crystal	symmetry	method	formation energy [eV/atom]
Ni21Si2B6	Fm-3m	r²SCAN	-0.3
tetragonal Zr2AuAl	I4/mmm	r²SCAN	-0.5
orthorhombic CeScSe3	Cmcm	r²SCAN	-2.1
monoclinic Y4PtTeS2	P2/m	r²SCAN	-1.8
trigonal CsBaTa6Cl18	P-31c	r2SCAN+rVV10	-1.8
NbNi4Zn5	P4/mmm	r²SCAN	-0.2
tetragonal Sr2Cu4AlGe3	P-4m2	r²SCAN	-0.4
tetragonal NdCo9Si2	I41/amd	r²SCAN	-0.2